First-principles data

N1 Nb1 (P$\bar{6}$m2), vacancy-mediated Ru diffusion, on Nb's site, paired with a vacancy of Nb
functional: optB86b-vdW on r²SCAN geometries
remark: the same calculation in r2SCAN missed its lab check
Q at fixed vacancy concentration: 2.15 eV

Si dangling bond (backed by three N) near the interface of SiO2 on Si3N4 (model 2), 5.4 Å into the amorphous Si3N4 from interface 1
functional: DFT-HSE06
remark: one site in one model; a metastable level; this method missed its lab check; includes rebonding
Franck–Condon (vertical) transition level from charge 0 to +1, above E$_v$ of a-Si$_3$N$_4$: 0.33 eV
Franck-Condon relaxation energy in charge state +1 after the vertical transition from 0: 1.47 eV
configuration coordinate displacement ΔQ for the +1/0 transition: 5.8 amu^½ Å

(Zn, Zr)-codoped w-GaN with Zn on 8.33% and Zr on 8.33% of cation sites, (0001) film at -2% biaxial strain, one quasi-random Ga40Zn4Zr4N48 cell
functional: DFT-PBEsol
remark: not checked against measurements
longitudinal acoustic velocity along c (open circuit): 7.64 km s⁻¹

beta-Si$_3$N$_4$, interstitial Ta atom, charge +3, spin 1, about S6 symmetry, nucleus: Si with 4 N at 1.71 to 1.80 Å, 3.48 Å from the atom with the most spin, mean of 6 alike
functional: r²SCAN on HSE06 geometries
∫(ρ↑ − ρ↓) dV over the atom's Voronoi cell: 0.005 electrons

normal As-As bond close to the interface between Al$_2$O$_3$ and the As-terminated GaAs(001) surface, 1.0 Å into the GaAs from interface 1, the upper As-terminated (001) face of GaAs against Al2O3, total charge 0, reaction: As-As + H2 → As-H + H-As
functional: HISS
remark: one path at one site in one model; not checked against measurements
forward activation energy: 1.58 eV
back-reaction barrier, E$_b$,rev: 1.14 eV
energy of the final state relative to the initial state: 0.45 eV

the aqueous cleavage of the B-N bond of B(OH)2-NHBH2 (a cluster model of boron nitride) by acid hydrolysis with H3O⁺, 3 further explicit waters, etchant at 1 mol/L, associative path
functional: DLPNO-CCSD(T)/CBS//B3LYP-D4 plus ωB97M-V/SMD solvation
remark: this method missed its lab check; the change with temperature is unreliable; probably too high, as the hydronium must stay beside the bond
log10(k$_{Eyring}$/s⁻¹) per bond at 80 °C with 1 mol/L etchant: -4.5
log10(k$_{Eyring}$/s⁻¹) per bond at 160 °C with 1 mol/L etchant: -3.1

gas-phase reaction Ti(NMe2)3(Me-amd) → Ti(NMe2)3 + Me-amd, Me-amd: N,N'-dimethylacetamidinato
functional: CCSD(T)//PBE0-D3(BJ)
remark: not checked against measurements; the program warned about an electronic state
bond strength as the dissociation enthalpy at T = 298 K: 419.7 kJ mol⁻¹

reactant complex of the gas-phase protolysis Rh(acac)(cod) + N2H4 → Rh(NH2NH)(cod) + Hacac, singlet; Hacac: acetylacetone (enol), acac: acetylacetonate, cod: 1,5-cyclooctadiene
functional: ωB97X-D3(BJ)
length of the Rh–O bond that is cleaved in the reaction: 2.05 Å
Mayer bond order of the Rh–O bond broken in the reaction: 0.73
length of the H–N bond that is cleaved in the reaction: 1.02 Å
Mayer bond order of the H–N bond broken in the reaction: 0.96
rhodium–nitrogen distance for the bond that the reaction forms: 3.42 Å
rhodium-nitrogen bond order from Mayer analysis for the bond that the reaction forms: 0.06

gaseous Pd(OH)2, name: dihydroxopalladium
functional: CCSD(T)//ωB97X-D3(BJ)
remark: not checked against measurements
VIE: 10.06 eV
adiabatic ionization energy: 9.84 eV
VEA: 2.45 eV
electron affinity (adiabatic): 2.63 eV
vertical detachment energy of the anion: 2.79 eV

O interstitial in amorphous Ga-Zn-O (Ga:Zn = 2:1), at a site where it rests at charge 0 as a peroxide ion, with O bonded to Ga at 1.89 Å, Zn at 2.22 Å, and O bonded to Ga at 1.86 Å, Zn at 2.05 Å
functional: DFT-HSE06
remark: a learned potential made the glass; not checked against measurements, and a related check on crystals missed; a single hole may be bound too weakly; one site in one model
E$_{CBM}$ - E(0/-): 1.35 eV
E$_{CBM}$ - E(-/2-): 1.99 eV
E(0/-) - E$_{VBM}$: 1.95 eV
E(-/2-) - E$_{VBM}$: 1.32 eV

low-density a-InGaZnO$_4$ (ρ = 4.75 g/cm³), O atom (bonded to 1 In, 1 Ga and 2 Zn at 1.93 to 2.15 Å), defect-free, quenched sample 4
functional: DFT-r2SCAN
remark: such values missed their lab check; a learned potential made the glass
¹⁷O C_Q: 1.93 MHz
asymmetry η$_Q$ of the quadrupole coupling tensor: 0.73

OH-terminated amorphous HfO$_2$ (6.7 OH nm⁻²), reaction OH* + aniline → NHPh* + H2O, 1.19 nm² cell
functional: HSE06-D3(BJ)//r²SCAN+rVV10
remark: not checked against measurements; one patch of a glass that a learned potential made
final-state energy with products adsorbed, relative to reactants at infinite separation: -0.48 eV
net reaction energy with reactants and products at infinite separation: 0.10 eV
byproduct desorption energy, E$_{des}$: 0.58 eV